Calculations on reacted GeCl4 (split into Cl3Ge (on Si) and Cl (on Si)) on Si(100)-(2×1) slab with one OH at the same end of every dimer in a row and one H at the opposite end (surface coverage 0.85 nm⁻²) with r2SCAN on r2SCAN+rVV10 geometries (remark: the surface is metastable, as it has a lower form; includes a rearrangement of the slab; other products may be lower) yield an adsorption-induced vacuum level shift ΔE_vac (relative to the surface without adsorbate) of 0.83 eV.